At the r²SCAN level, BiMgTeO₆ (P3̄1c) shows an absorption of a small sphere in water (400 to 700 nm) of 13 μm²/μm³ and an absorption of a small sphere in water (700 to 1350 nm) of 10 μm²/μm³.
According to r2SCAN+U, Ca₂MnO₃(PO₄) (Cm) has a shear modulus of 29.9 GPa, a Young's modulus of 79.0 GPa, a Poisson ratio of 0.32, a density of 3.08 g/cm³, a hydrostatic bulk modulus of 70.9 GPa and a universal anisotropy index of 2.9.
At the r²SCAN level, BaZrWN₄ (P2₁/m) shows a bulk modulus of 75 GPa.
At the r2SCAN+rVV10 level, C₁₀H₆O₂N₂F₆ (P1̄) shows an electrons per atom (filled shells, C 2p) of 2.3, a band centre from the valence band top (filled shells, C 2p) of -5.72 eV, an electrons per atom (filled shells, H 1s) of 0.6, a band centre from the valence band top (filled shells, H 1s) of -6.61 eV, an electrons per atom (filled shells, O 2p) of 4.6 and a band centre from the valence band top (filled shells, O 2p) of -3.71 eV.
According to r2SCAN+U, Bi₂MnRuO₈ (Cmmm) has a plasma frequency of 1.47 eV, a rms Fermi velocity of 2.56 ×10⁵ m/s, a resistivity times mean free path of 67.1 ×10⁻¹⁶ Ω m², a lowest plasma frequency of 1.12 eV, a highest plasma frequency of 1.79 eV and a resistivity times mean free path along best axis of 47.3 ×10⁻¹⁶ Ω m².
According to r2SCAN+rVV10, Rb₆OCl₄ (R3̄c) has an elastic constant (C11) of 26.6 GPa, an elastic constant (C12) of 10.4 GPa, an elastic constant (C13) of 10.8 GPa, an elastic constant (C33) of 36.9 GPa, an elastic constant (C44) of 11.8 GPa and an elastic constant (C14) of -0.6 GPa.
At the r²SCAN level, Zr5IrZn4 (P4/mmm) shows a mean Bader charge (Zr) of 1.25 e, a mean Bader charge (Ir) of -1.95 e and a mean Bader charge (Zn) of -1.07 e.
According to r²SCAN, BaAuZn₃ (I4mm) has an electrons per atom (filled shells, Ba 5p) of 6.0, a band centre from the Fermi level (filled shells, Ba 5p) of -13.69 eV, an electrons per atom (filled shells, Au 5d) of 9.8, a band centre from the Fermi level (filled shells, Au 5d) of -4.77 eV, an electrons per atom (filled shells, Zn 3d) of 10 and a band centre from the Fermi level (filled shells, Zn 3d) of -7.46 eV.
At the r²SCAN level, CaTi2Rh3 (P4/mmm) shows a permittivity at 633 nm (ε1) of 4.7 and a permittivity at 633 nm (ε2) of 16.
According to r2SCAN+U, Fe₃Al₅O₁₂ (C2/m) has a volume of 10 Å³/atom.
According to r²SCAN, CoIr₅ (Cmmm) has a mean Bader charge (Co) of 0.60 e and a mean Bader charge (Ir) of -0.12 e.
According to r2SCAN+rVV10, Cs₃BaSr₂Br₉ (P3̄m1) has a distance to the next valence band of 0.00 eV.
According to r2SCAN + SOC, MgZn(TeO₃)₂ (C2/c) has a valence spin splitting of 0.00 meV, a valence spin splitting coefficient α of 0.00 eV Å, a conduction spin splitting of 0.00 meV and a conduction spin splitting coefficient α of 0.00 eV Å.
According to r2SCAN+rVV10, CsK₃In₂Cl₆ (C2/m) has an electron mass (along b) of 0.63 m_e, an electron mass (at 29° from the normal to the ab plane) of 1.2 m_e and an electron mass (at 7° from [10−1]) of 1.7 m_e.
At the r²SCAN level, NaYF₄ (P4/mmm) shows a nearest neighbours (Y–F) of 2.28 Å and a nearest neighbours (Na–F) of 2.39 Å.
According to r2SCAN+U+rVV10, RbFe2PdCl8 (C2/m) has an electron density of states mass of 13 m_e, an effective density of conduction states at 300 K of 1.2e+21 per cm³, a distance to the next conduction band of its spin of 0.01 eV, a hole mass of 2.4 m_e, a hole density of states mass of 2.8 m_e and an effective density of valence states at 300 K of 1.2e+20 per cm³.